Relaxed structures from a DFT study of interstitial O near the interface of Hf0.5Zr0.5O2/SiO2 on Si(001)

They can include metastable forms and reference structures, such as a clean host or a free molecule. Learned potentials proposed many of the starting structures, and made any amorphous part.

A periodic cell (H4Hf17O131Si122Zr16, charge -2), relaxed in r2SCAN:
290
Lattice="10.8885 0 0 0 10.8885 0 1.0861 -0.355 38.0228" pbc="T T T"
O 2.964 2.704 0.343
O 8.391 8.159 0.253
Si 9.543 9.308 0.313
Si 1.676 1.735 0.398
Si 4.089 3.881 0.419
Si 2.068 7.003 0.377
Si 7.3 6.965 0.434
Si 4.155 9.368 0.43
Si 7.561 1.812 0.583
Si 9.252 3.569 0.618
Si 2.881 0.037 1.625
Si 0.31 8.131 1.557
Si 8.526 0.034 1.748
Si 5.746 2.781 1.719
Si 5.701 8.159 1.718
Si 8.371 5.384 1.792
Si 3.053 5.461 1.816
Si 0.158 2.732 1.856
Si 4.326 1.361 3
Si 9.836 6.79 3.011
Si 1.59 9.519 3.017
Si 7.073 9.556 3.048
Si 1.581 4.14 3.111
Si 9.832 1.298 3.223
Si 7.002 4.111 3.189
Si 4.396 6.819 3.157
Si 5.672 0.007 4.405
Si 2.973 2.726 4.396
Si 2.971 8.198 4.421
Si 8.448 8.161 4.38
Si 8.409 2.715 4.477
Si 0.242 5.478 4.473
Si 0.306 10.827 4.509
Si 5.698 5.469 4.554
Si 1.65 1.366 5.813
Si 7.027 1.356 5.796
Si 4.297 4.077 5.816
Si 9.775 4.093 5.825
Si 1.614 6.838 5.799
Si 7.103 6.838 5.83
Si 4.332 9.544 5.805
Si 9.778 9.492 5.812
Si 8.405 -0.008 7.135
Si 2.991 0.018 7.193
Si 0.261 2.722 7.164
Si 5.678 2.724 7.156
Si 2.954 5.465 7.155
Si 8.427 5.451 7.2
Si 0.248 8.152 7.182
Si 5.706 8.186 7.17
Si 9.755 1.356 8.503
Si 1.605 4.113 8.522
Si 7.032 4.079 8.526
Si 4.332 6.804 8.519
Si 1.605 9.525 8.525
Si 7.069 9.547 8.534
Si 4.353 1.384 8.553
Si 9.784 6.808 8.567
Si 5.73 0.027 9.896
Si 11.092 -0.025 9.861
Si 8.382 2.703 9.878
Si 2.992 2.784 9.874
Si 5.68 5.44 9.893
Si 11.134 5.439 9.914
Si 2.985 8.176 9.882
Si 8.406 8.176 9.911
Si 1.594 1.379 11.109
Si 9.715 4.08 11.226
Si 1.618 6.819 11.248
Si 4.383 9.539 11.222
Si 7.06 1.361 11.319
Si 4.35 4.106 11.312
Si 7.021 6.813 11.253
Si 9.741 9.536 11.303
Si 2.996 0.083 12.439
Si 11.089 2.654 12.471
Si 2.993 5.516 12.641
Si 8.366 5.453 12.609
Si 11.142 8.169 12.614
Si 8.36 -0.037 12.729
Si 5.711 2.729 12.696
Si 5.706 8.186 12.653
Si 1.556 4.043 13.748
Si 1.694 9.606 13.788
Si 4.308 1.313 13.969
Si 9.807 1.327 13.971
Si 9.757 6.81 13.962
Si 7.037 4.122 14.077
Si 4.278 6.934 14.075
Si 7.025 9.483 14.179
Si 2.65 2.518 15.104
Si 10.963 5.183 15.111
Si 0.58 0.183 15.204
Si 8.748 2.964 15.243
Si 5.863 5.779 15.342
Si 3.304 8.784 15.27
Si 5.125 10.404 15.279
Si 8.261 7.85 15.479
O 1.593 1.389 15.636
O 9.873 4.08 15.716
O 7.083 6.767 15.802
H 0.871 5.818 16.183
O 3.071 3.325 16.446
O 8.198 2.189 16.573
O 11.226 10.258 16.608
H 5.409 -0.053 16.677
O 5.078 5.449 16.73
O 2.522 8.676 16.738
O 8.944 8.137 16.946
Si 1.31 9.381 17.594
O 6.484 3.622 17.847
Si 2.586 3.395 17.994
O 10.025 5.941 17.974
Si 7.845 2.763 18.053
O 1.062 3.999 18.078
Si 5.304 4.692 18.137
Si 9.795 7.533 18.206
O 11.247 8.251 18.248
O 9.218 3.511 18.533
O 2.657 1.92 18.621
O 3.825 4.232 18.655
Si 10.5 4.534 18.659
O 1.979 10.285 18.751
O 7.366 1.596 19.034
O 5.936 5.626 19.287
Si 2.058 0.787 19.601
O 8.988 7.791 19.606
O 11.431 1.282 19.928
O 6.591 10.15 20.024
O 10.749 4.82 20.214
Si 7.472 0.613 20.311
O 9.076 0.328 20.422
Si 6.37 5.287 20.819
O 2.918 0.633 20.945
Si 10.335 1.08 21.08
O 7.82 4.631 21.065
Si 9.194 8.081 21.202
O 5.268 4.248 21.439
Hf 5.953 8.894 21.397
O 6.364 6.775 21.475
O 10.399 9.028 21.493
O 7.047 1.26 21.711
O 3.23 5.825 21.657
Zr 9.724 4.541 21.84
O 4.086 8.304 21.805
O 9.997 2.482 21.887
O 7.872 8.68 22.037
O 9.332 6.681 22.06
O 2.858 3.198 22.194
Si 3.873 4.442 22.208
O 1.51 7.733 22.169
O 10.933 0.329 22.381
Si 2.99 7.256 22.366
O 5.299 10.389 22.634
Hf 3.174 1.112 22.872
Zr 11.534 9.277 23.139
O 11.301 4.854 23.161
Zr 7.596 6.746 23.344
O 2.53 10.023 23.328
Hf 6.526 0.923 23.619
O 4.893 2.06 23.641
O 1.557 1.863 23.739
O 6.451 5.133 23.761
O 3.807 4.709 23.851
O 8.851 4.93 23.923
Hf 10.401 1.594 24
O 8.378 2.022 24.017
O 3.327 7.296 24.042
O 5.853 7.734 23.993
Hf 1.85 3.866 24.205
Zr 4.373 9.303 24.206
O 11.457 7.86 24.699
O 10.6 -0.22 24.776
Zr 10.415 6.044 24.804
O 8.738 7.504 24.822
O 6.236 10.186 24.93
Zr 7.477 3.68 24.987
Hf 5.019 6.025 24.957
O 3.71 0.396 25.112
O 10.97 3.147 25.28
O 1.392 5.515 25.506
O 6.552 1.729 25.606
O 5.578 4.122 25.827
O 2.689 3.048 25.913
Zr 4.555 2.285 25.971
Hf 2.123 7.36 26.05
O 3.684 8.8 26.105
O 6.688 6.318 26.284
O 3.76 6.089 26.515
O 8.611 9.743 26.562
O 9.768 6.021 26.672
Hf 8.283 7.6 26.842
Hf 10.489 10.482 26.835
Zr 6.777 10.597 26.836
O 1.439 0.816 26.876
O 7.985 3.789 26.88
O 1.212 9.134 26.926
O 9.903 1.518 27.049
Zr 2.965 10.471 27.033
Hf 0.881 2.744 27.201
O 4.764 0.7 27.395
O 6.556 8.745 27.68
Zr 6.44 4.891 27.827
O 4.934 3.349 28.071
O 1.863 6.914 28.094
O 7.324 1.1 28.204
O 9.875 7.913 28.165
O 2.232 3.752 28.338
O 10.35 3.965 28.267
Hf 8.847 2.534 28.439
Zr 3.25 5.5 28.515
O 7.915 6.206 28.567
Hf 9.851 5.869 28.886
O 5.171 6.289 28.881
O 10.537 10.355 28.89
O 2.689 9.739 28.993
Zr 11.622 8.527 29.093
Zr 5.601 1.772 29.196
O 11.712 1.871 29.346
O 7.234 3.509 29.377
Hf 5.835 8.178 29.516
O 5.483 10.409 29.71
O 3.653 1.45 29.804
Hf 2.272 2.911 30.249
O 11.019 6.895 30.204
O 9.199 1.899 30.299
O 2.96 5 30.384
Hf 3.703 10.356 30.598
Zr 10.762 0.493 30.669
O 7.283 8.009 30.716
O 9.404 4.717 30.845
O 4.412 8.43 30.904
O 11.562 9.352 30.975
O 5.735 2.504 31.125
Zr 7.766 3.291 31.465
O 0.958 3.772 31.569
O 1.759 0.885 31.675
Si 10.505 4.547 32.027
O 3.364 3.213 32.134
O 9.707 0.056 32.342
O 6.86 4.812 32.284
O 2.294 7.22 32.285
Hf 11.095 7.877 32.311
Si 7.579 8.265 32.301
O 4.212 0.839 32.414
Si 4.734 2.41 32.418
Zr 2.542 5.193 32.517
O 9.103 7.844 32.499
O 7.682 1.666 32.563
O 7.312 9.842 32.606
O 11.135 5.843 32.728
O 4.512 5.923 32.731
O 3.009 9.736 32.675
Si 8.25 0.237 33.029
Si 2.681 0.406 32.952
Hf 4.051 7.87 32.966
O 6.335 7.462 33.115
O 9.828 3.594 33.186
Si 6.283 5.71 33.528
O 5.402 2.756 33.77
O 11.312 8.835 34.052
O 7.777 5.888 34.333
O 2.316 0.934 34.389
O 2.373 5.295 34.481
O 8.138 0.272 34.656
Si 10.251 3.509 34.808
O 5.551 4.95 34.77
O 3.58 7.599 34.886
O 11.779 2.975 35.076
O 9.193 2.507 35.449
Si 5.315 3.414 35.363
O 10.002 4.975 35.436
O 9.502 7.555 35.449
Si 2.268 2.156 35.491
O 3.661 2.94 35.515
Si 8.806 6.096 35.513
Si 2.572 6.493 35.535
Si 10.947 8.283 35.515
Si 7.94 1.509 35.69
O 6.549 2.285 35.761
O 1.166 7.197 35.94
O 10.927 9.36 36.774
O 2.082 1.372 36.927
O 5.432 4.047 36.974
O 2.964 5.862 36.996
O 8.069 6.003 36.984
O 8.213 0.849 37.157
H 5.881 9.595 37.245
H 10.876 3.626 37.332
O 4.154 7.877 38

A periodic cell (H4Hf17O131Si122Zr16), relaxed in r2SCAN:
290
Lattice="10.8885 0 0 0 10.8885 0 1.0861 -0.355 38.0228" pbc="T T T"
O 2.864 2.729 0.156
O 8.337 8.133 0.188
Si 4.048 3.85 0.292
Si 9.491 9.279 0.277
Si 1.604 1.729 0.431
Si 2.023 7.046 0.389
Si 4.114 9.396 0.426
Si 7.209 6.993 0.461
Si 7.529 1.799 0.6
Si 9.194 3.581 0.62
Si 2.838 0.054 1.628
Si 0.259 8.145 1.555
Si 8.508 0.021 1.736
Si 5.686 2.782 1.668
Si 3.05 5.462 1.73
Si 5.651 8.203 1.739
Si 8.307 5.4 1.779
Si 0.116 2.769 1.865
Si 4.282 1.38 2.99
Si 9.788 6.796 2.999
Si 1.543 9.532 3.012
Si 1.576 4.162 3.08
Si 4.362 6.811 3.132
Si 7.048 9.575 3.055
Si 9.802 1.302 3.212
Si 6.94 4.117 3.161
Si 5.642 0.029 4.394
Si 2.94 2.742 4.389
Si 8.361 2.717 4.448
Si 0.222 5.494 4.445
Si 2.928 8.192 4.395
Si 8.415 8.169 4.378
Si 5.659 5.474 4.543
Si 0.272 10.84 4.508
Si 1.62 1.376 5.803
Si 6.992 1.37 5.79
Si 4.263 4.088 5.812
Si 9.745 4.097 5.787
Si 1.577 6.849 5.789
Si 7.07 6.841 5.817
Si 4.298 9.546 5.776
Si 9.745 9.502 5.806
Si 8.371 0.002 7.124
Si 0.224 2.732 7.145
Si 5.647 2.735 7.15
Si 2.918 5.476 7.145
Si 2.964 0.021 7.174
Si 8.404 5.454 7.177
Si 0.216 8.163 7.174
Si 5.673 8.194 7.151
Si 4.325 1.385 8.538
Si 9.726 1.365 8.49
Si 1.571 4.119 8.507
Si 7.009 4.087 8.512
Si 4.302 6.813 8.505
Si 1.579 9.533 8.513
Si 7.037 9.553 8.518
Si 9.754 6.812 8.552
Si 11.065 -0.017 9.845
Si 5.702 0.03 9.885
Si 8.356 2.711 9.867
Si 2.963 2.788 9.853
Si 5.656 5.449 9.877
Si 11.106 5.446 9.902
Si 2.958 8.183 9.872
Si 8.376 8.182 9.894
Si 1.569 1.384 11.092
Si 9.69 4.087 11.214
Si 1.592 6.824 11.236
Si 6.996 6.82 11.24
Si 4.359 9.541 11.214
Si 7.035 1.364 11.306
Si 4.325 4.109 11.291
Si 9.714 9.541 11.286
Si 2.972 0.088 12.422
Si 11.066 2.659 12.454
Si 2.971 5.518 12.624
Si 8.344 5.463 12.596
Si 5.685 8.187 12.648
Si 11.116 8.177 12.599
Si 8.336 -0.034 12.717
Si 5.685 2.732 12.679
Si 1.535 4.044 13.733
Si 1.673 9.611 13.77
Si 4.286 1.314 13.952
Si 9.79 1.329 13.953
Si 9.737 6.818 13.953
Si 7.017 4.125 14.055
Si 4.258 6.925 14.066
Si 7.005 9.487 14.175
Si 2.63 2.519 15.087
Si 10.944 5.187 15.095
Si 0.562 0.188 15.19
Si 8.733 2.973 15.217
Si 3.282 8.776 15.247
Si 5.85 5.773 15.335
Si 5.098 10.403 15.265
Si 8.242 7.851 15.478
O 1.574 1.394 15.635
O 9.853 4.088 15.707
O 7.062 6.769 15.792
H 0.851 5.818 16.173
O 3.065 3.332 16.426
O 8.179 2.2 16.548
O 11.204 10.253 16.592
H 5.375 -0.051 16.666
O 5.096 5.428 16.74
O 2.491 8.651 16.713
O 8.913 8.117 16.962
Si 1.287 9.364 17.562
O 6.478 3.588 17.906
Si 7.853 2.742 18.038
Si 2.587 3.388 17.971
O 10.024 5.926 17.987
O 1.063 3.985 18.079
Si 5.301 4.671 18.143
Si 9.782 7.517 18.205
O 11.223 8.251 18.25
O 9.221 3.49 18.534
O 2.665 1.906 18.589
Si 10.501 4.514 18.647
O 3.819 4.218 18.657
O 1.972 10.263 18.722
O 7.425 1.542 19.006
O 5.919 5.603 19.317
Si 2.063 0.767 19.548
O 8.991 7.747 19.633
O 11.447 1.272 19.917
O 6.637 10.107 19.999
O 10.743 4.783 20.216
Si 7.513 0.574 20.282
O 9.109 0.272 20.449
Si 6.369 5.228 20.829
O 2.932 0.601 20.897
Si 10.371 1.04 21.075
O 7.824 4.59 21.092
Si 9.198 8.022 21.224
Hf 5.989 8.829 21.332
O 5.291 4.176 21.472
O 6.354 6.7 21.531
O 10.39 8.978 21.543
O 7.072 1.233 21.681
O 3.265 5.769 21.707
Zr 9.73 4.493 21.828
O 10.021 2.43 21.906
O 4.137 8.254 21.933
O 7.861 8.615 22.048
O 9.34 6.63 22.102
O 2.856 3.157 22.199
Si 3.898 4.376 22.236
O 1.541 7.683 22.186
O 11.006 0.295 22.371
Si 3.013 7.192 22.415
O 5.401 10.292 22.609
Hf 3.144 1.056 22.808
Zr 0.674 9.235 23.139
O 11.303 4.814 23.172
O 2.564 9.981 23.303
Zr 7.586 6.66 23.366
Hf 6.581 0.868 23.573
O 4.895 1.958 23.605
O 1.585 1.829 23.764
O 3.844 4.602 23.896
O 6.457 5.029 23.858
Hf 10.427 1.56 23.982
O 8.408 1.988 24.032
O 8.856 4.886 23.962
O 3.332 7.208 24.088
O 5.872 7.627 24.099
Hf 1.846 3.839 24.209
Zr 4.422 9.211 24.161
O 11.465 7.839 24.715
Zr 10.426 6.028 24.787
O 8.722 7.472 24.84
O 10.622 10.641 24.788
O 6.237 10.164 24.93
Hf 5.033 5.942 25.035
O 3.699 0.338 25.098
Zr 7.505 3.632 25.061
O 10.987 3.095 25.298
O 1.391 5.483 25.508
O 6.575 1.695 25.575
Zr 4.534 2.219 25.771
O 2.693 3.025 25.949
O 5.576 4.04 25.987
Hf 2.139 7.33 26.06
O 3.705 8.773 26.085
O 6.704 6.276 26.372
O 3.756 6.06 26.561
O 8.613 9.757 26.58
O 9.779 5.994 26.67
Hf 8.292 7.593 26.844
Hf 10.52 10.435 26.832
Zr 6.801 10.627 26.818
O 1.45 0.795 26.923
O 1.262 9.128 26.921
O 7.991 3.757 26.968
Zr 3.016 10.48 26.966
O 9.928 1.472 27.087
Hf 0.923 2.733 27.2
O 4.707 0.885 27.39
O 6.527 8.784 27.646
Zr 6.489 4.937 27.97
O 1.858 6.871 28.099
O 9.952 7.932 28.096
O 7.278 1.139 28.227
O 10.379 3.925 28.274
Hf 8.867 2.508 28.413
O 2.241 3.756 28.385
O 4.899 3.669 28.529
Zr 3.343 5.479 28.549
O 8.018 6.195 28.625
Hf 9.947 5.872 28.824
O 5.196 6.411 28.913
O 10.611 10.338 28.924
O 2.745 9.717 28.953
Zr 11.698 8.516 29.06
Zr 5.607 1.871 29.276
O 0.887 1.889 29.449
O 7.305 3.468 29.479
Hf 5.774 8.326 29.494
O 5.394 10.462 29.691
O 3.716 1.504 29.942
O 11.02 6.95 30.219
O 9.219 1.812 30.322
Hf 2.351 2.975 30.286
O 2.844 5.136 30.429
O 7.351 8.253 30.541
Hf 3.597 10.367 30.588
Zr 10.906 0.477 30.667
O 9.567 4.618 30.865
O 4.396 8.491 30.975
O 0.898 9.372 30.984
O 5.906 2.36 31.334
Zr 8.023 3.133 31.446
O 7.138 5.885 31.605
O 1.961 0.903 31.673
O 1.099 3.701 31.784
O 3.609 3.432 32.067
Si 10.614 4.507 32.089
Si 7.676 8.545 32.098
Hf 11.14 7.887 32.256
O 9.959 0.18 32.437
O 6.877 4.612 32.408
O 2.395 7.253 32.362
O 9.148 7.997 32.377
O 7.499 10.122 32.352
Zr 2.577 5.23 32.55
Si 4.874 2.59 32.587
O 11.222 5.848 32.729
O 7.887 1.77 32.826
O 3.18 9.878 32.767
O 4.24 1.144 32.99
O 4.761 6.059 33.009
O 6.421 7.883 33.009
Si 8.484 0.3 33.074
Si 2.73 0.515 33.073
Si 6.409 6.157 33.109
Hf 4.055 8.036 33.08
O 9.813 3.594 33.198
O 5.441 3.285 33.946
O 11.27 8.753 34.036
O 1.906 0.812 34.395
O 2.477 5.234 34.514
O 7.296 5.984 34.474
O 8.311 0.073 34.684
Si 10.005 3.466 34.857
O 3.433 7.658 34.933
O 11.531 2.917 35.206
O 9.325 7.528 35.34
O 3.498 2.535 35.44
O 8.817 2.531 35.4
O 9.652 4.951 35.38
Si 1.964 1.964 35.549
Si 5.127 2.785 35.473
Si 8.528 6.134 35.525
Si 2.475 6.481 35.549
Si 10.819 8.185 35.469
O 6.225 1.567 35.632
Si 7.84 1.256 35.686
O 11.86 7.005 35.847
O 5.457 3.803 36.709
O 10.868 9.264 36.713
O 1.878 1.258 37.006
O 2.905 5.894 37.004
O 7.86 6.066 37.009
O 8.174 0.784 37.183
H 5.84 9.615 37.235
H 10.768 3.64 37.312
O 4.118 7.902 37.978

A periodic cell (H4Hf17O131Si122Zr16), relaxed in r2SCAN:
290
Lattice="10.8885 0 0 0 10.8885 0 1.0861 -0.355 38.0228" pbc="T T T"
O 2.809 2.764 0.188
O 8.321 8.143 0.199
Si 4.023 3.853 0.279
Si 9.42 9.344 0.265
Si 1.572 1.732 0.434
Si 2.007 7.076 0.423
Si 4.107 9.412 0.435
Si 7.214 6.989 0.494
Si 7.523 1.823 0.59
Si 9.19 3.6 0.622
Si 0.226 8.198 1.534
Si 2.828 0.071 1.632
Si 5.668 2.796 1.653
Si 3.04 5.472 1.73
Si 5.639 8.209 1.746
Si 8.469 0.052 1.762
Si 8.314 5.409 1.807
Si 0.096 2.774 1.875
Si 4.273 1.398 2.99
Si 9.786 6.828 3
Si 1.526 9.552 3.011
Si 1.562 4.173 3.079
Si 4.346 6.822 3.137
Si 7.024 9.587 3.069
Si 9.783 1.317 3.228
Si 6.924 4.123 3.16
Si 5.623 0.045 4.402
Si 2.93 2.758 4.39
Si 0.216 5.515 4.442
Si 2.91 8.206 4.395
Si 8.403 8.186 4.384
Si 0.26 -0.033 4.515
Si 8.342 2.73 4.458
Si 5.647 5.484 4.544
Si 1.61 1.393 5.806
Si 6.978 1.381 5.798
Si 4.252 4.1 5.815
Si 9.733 4.117 5.784
Si 1.568 6.862 5.794
Si 7.058 6.853 5.818
Si 9.735 9.516 5.812
Si 4.279 9.559 5.779
Si 8.361 0.015 7.13
Si 0.212 2.75 7.144
Si 2.909 5.489 7.148
Si 2.95 0.035 7.178
Si 5.635 2.748 7.155
Si 8.393 5.469 7.179
Si 0.205 8.175 7.178
Si 5.66 8.208 7.151
Si 4.314 1.396 8.542
Si 9.717 1.38 8.49
Si 1.561 4.133 8.508
Si 6.999 4.1 8.514
Si 4.294 6.826 8.508
Si 1.568 9.545 8.516
Si 7.026 9.564 8.52
Si 9.744 6.825 8.555
Si 11.055 -0.003 9.847
Si 5.693 0.041 9.887
Si 8.347 2.724 9.869
Si 2.953 2.801 9.855
Si 5.648 5.462 9.879
Si 11.097 5.459 9.904
Si 2.95 8.196 9.873
Si 8.367 8.194 9.896
Si 1.561 1.396 11.093
Si 9.683 4.099 11.216
Si 1.584 6.837 11.237
Si 6.989 6.831 11.242
Si 4.352 9.551 11.216
Si 7.028 1.375 11.307
Si 4.317 4.121 11.292
Si 9.705 9.554 11.287
Si 2.965 0.1 12.422
Si 11.06 2.67 12.456
Si 2.964 5.53 12.625
Si 8.338 5.475 12.597
Si 11.109 8.19 12.599
Si 8.329 -0.022 12.719
Si 5.678 2.744 12.679
Si 5.679 8.198 12.651
Si 1.53 4.055 13.733
Si 1.668 9.622 13.77
Si 4.28 1.323 13.951
Si 9.786 1.339 13.954
Si 9.732 6.829 13.953
Si 7.012 4.135 14.055
Si 4.254 6.933 14.067
Si 7 9.497 14.177
Si 2.627 2.529 15.086
Si 10.94 5.199 15.095
Si 0.559 0.198 15.192
Si 8.73 2.984 15.215
Si 3.278 8.784 15.243
Si 5.847 5.782 15.336
Si 5.093 10.414 15.265
Si 8.239 7.861 15.48
O 1.569 1.406 15.636
O 9.848 4.099 15.705
O 7.058 6.78 15.791
H 0.847 5.829 16.171
O 3.069 3.342 16.423
O 8.178 2.208 16.544
O 11.203 10.262 16.593
H 5.366 -0.039 16.666
O 5.099 5.433 16.743
O 2.488 8.655 16.708
O 8.913 8.122 16.964
Si 1.287 9.37 17.561
O 6.482 3.591 17.91
Si 7.858 2.746 18.037
Si 2.592 3.393 17.969
O 10.027 5.931 17.986
O 1.067 3.989 18.075
Si 5.306 4.676 18.146
Si 9.784 7.521 18.205
O 11.224 8.257 18.248
O 9.227 3.494 18.53
O 2.675 1.909 18.581
Si 10.506 4.518 18.645
O 3.823 4.223 18.658
O 1.979 10.266 18.717
O 7.435 1.541 19
O 5.925 5.608 19.318
Si 2.075 0.771 19.543
O 8.996 7.749 19.633
O 0.571 1.277 19.91
O 6.651 10.105 19.993
O 10.752 4.786 20.213
Si 7.528 0.571 20.275
O 9.124 0.269 20.438
Si 6.383 5.229 20.827
O 2.945 0.602 20.889
Si 10.384 1.039 21.067
O 7.838 4.59 21.084
Si 9.21 8.022 21.224
Hf 6.004 8.83 21.33
O 5.308 4.175 21.472
O 6.371 6.701 21.53
O 10.406 8.974 21.541
O 7.09 1.231 21.673
O 3.283 5.766 21.707
Zr 9.742 4.491 21.827
O 10.032 2.428 21.899
O 4.155 8.251 21.937
O 7.875 8.618 22.048
O 9.352 6.629 22.099
O 2.874 3.154 22.196
Si 3.916 4.373 22.236
O 1.559 7.68 22.186
O 11.022 0.293 22.362
Si 3.03 7.188 22.416
O 5.409 10.298 22.599
Hf 3.164 1.052 22.802
Zr 0.691 9.234 23.136
O 11.32 4.808 23.167
O 2.58 9.98 23.3
Zr 7.6 6.657 23.366
Hf 6.598 0.871 23.564
O 4.912 1.96 23.603
O 1.605 1.823 23.758
O 3.861 4.597 23.896
O 6.476 5.026 23.862
Hf 10.444 1.558 23.972
O 8.425 1.987 24.029
O 8.874 4.885 23.958
O 3.351 7.202 24.089
O 5.888 7.625 24.099
Hf 1.862 3.833 24.206
Zr 4.443 9.21 24.158
O 11.486 7.838 24.712
Zr 10.445 6.028 24.78
O 8.741 7.473 24.834
O 10.633 10.641 24.78
O 6.265 10.163 24.912
Hf 5.05 5.938 25.036
O 3.727 0.331 25.094
Zr 7.532 3.629 25.069
O 11.002 3.087 25.291
O 1.41 5.479 25.502
O 6.595 1.691 25.573
Zr 4.551 2.219 25.767
O 2.71 3.019 25.945
O 5.598 4.034 25.987
Hf 2.161 7.324 26.057
O 3.723 8.768 26.078
O 6.72 6.275 26.37
O 3.78 6.049 26.571
O 8.635 9.755 26.574
O 9.789 5.989 26.657
Zr 6.834 -0.244 26.799
Hf 8.311 7.591 26.837
Hf 10.539 10.444 26.827
O 1.47 0.789 26.904
O 1.28 9.126 26.915
O 8.007 3.751 26.975
Zr 3.036 10.477 26.959
O 9.942 1.473 27.103
Hf 0.936 2.729 27.198
O 4.732 0.883 27.387
O 6.529 8.797 27.618
Zr 6.505 4.926 27.96
O 1.888 6.872 28.093
O 9.966 7.924 28.087
O 7.301 1.134 28.236
O 10.404 3.925 28.256
O 2.253 3.776 28.378
Hf 8.894 2.509 28.458
O 4.906 3.664 28.525
Zr 3.362 5.488 28.565
O 8.031 6.18 28.619
Hf 9.964 5.864 28.817
O 5.219 6.414 28.93
O 2.792 9.689 28.94
O 10.618 10.331 28.92
Zr 0.831 8.514 29.043
Zr 5.625 1.869 29.267
O 0.916 1.869 29.404
O 7.305 3.461 29.476
Hf 5.796 8.344 29.46
O 5.417 10.461 29.712
O 3.729 1.479 29.925
O 11.064 6.942 30.189
O 9.26 1.858 30.349
Hf 2.367 2.956 30.255
O 2.868 5.123 30.458
O 7.406 8.238 30.455
Zr 10.899 0.486 30.648
Hf 3.606 10.359 30.587
O 9.559 4.638 30.798
O 4.436 8.473 30.983
O 0.939 9.357 30.963
O 5.896 2.417 31.33
Zr 7.939 3.229 31.496
O 1.97 0.858 31.661
O 1.072 3.656 31.729
O 3.589 3.373 32.016
Si 10.598 4.488 32.017
Si 7.736 8.429 32.024
O 7.074 4.932 32.158
Hf 11.183 7.868 32.222
O 9.195 7.869 32.285
O 9.917 0.088 32.37
O 2.411 7.218 32.367
O 7.487 9.973 32.421
Zr 2.544 5.157 32.545
Si 4.848 2.562 32.576
O 11.223 5.826 32.636
O 7.862 1.715 32.769
O 6.54 7.608 32.845
O 3.193 9.825 32.772
Si 8.457 0.246 33.034
O 4.247 1.096 32.955
O 4.76 5.978 33.042
Hf 4.078 7.963 33.013
Si 2.733 0.464 33.064
O 9.809 3.604 33.165
Si 6.408 5.958 33.182
O 5.427 3.262 33.929
O 11.198 8.732 34.025
O 1.887 0.76 34.374
O 2.938 4.426 34.406
O 1.897 5.429 34.642
O 7.231 5.839 34.587
O 8.363 0.056 34.659
Si 10.048 3.457 34.824
O 3.432 7.643 34.912
O 11.561 2.88 35.184
O 9.264 7.497 35.335
O 8.86 2.524 35.364
O 9.693 4.94 35.371
Si 1.989 1.903 35.537
O 3.596 2.254 35.494
Si 5.159 2.718 35.461
Si 10.697 8.281 35.481
O 6.297 1.549 35.601
Si 8.522 6.071 35.559
Si 7.905 1.242 35.66
Si 2.39 6.675 35.662
O 11.836 7.265 36.042
O 5.44 3.76 36.692
O 10.653 9.4 36.691
O 1.832 1.246 37.018
O 2.872 5.943 37.016
O 7.897 6.006 37.059
O 8.227 0.789 37.167
H 5.835 9.627 37.243
H 10.77 3.657 37.315
O 4.105 7.921 37.983
